First-principles data

cubic Rb₂LiIrF₆ (Fm3̄m, #225) | r²SCAN | volume 14.0 Å³/atom